1. gas-phase reaction MnCl3 → MnCl2 + Cl: ωB97M(2)//PBE0-D3(BJ) bond dissociation enthalpy (BDE) at 298 K 171.8 kJ mol⁻¹
2. 4H-SiC (space group P63mc), O-N pair (O_i–N_i), 4H polytype, charge +2, spin 1/2, about Cs symmetry, nucleus: Si with 4 C at 1.85 to 1.90 Å, 2.77 Å from the atom with the most spin, mean of 2 alike: HSE06 (remark: the isotropic part lacks core polarization) ²⁹Si isotropic hyperfine coupling constant -52.3 MHz, A_dip(²⁹Si) (A∥ = A_iso + 2A_dip) -8.09 MHz
3. gas-phase ion-pair formation e⁻ + RuCpCl(CO)2 → RuCp(CO)2⁺ + Cl⁻ + e⁻: ωB97M-V//ωB97X-D3(BJ) (remark: not checked against measurements) 0 K thermochemical threshold energy 6.57 eV
4. product complex of the gas-phase reaction Hf(CH3O)3Cp + SiH3OH → Hf(OSiH3)(CH3O)2Cp + CH3OH, singlet; second reactant: a molecular model of a lone silanol, in its smallest model; surface modeled: silica: r²SCAN-D4//ωB97X-D3(BJ) (remark: not checked against measurements) ΔH(298 K) relative to separated reactants -62.1 kJ mol⁻¹